First-principles data

perovskite BaUS3
functional: r2SCAN+rVV10
enthalpy of formation: -2.11 eV/atom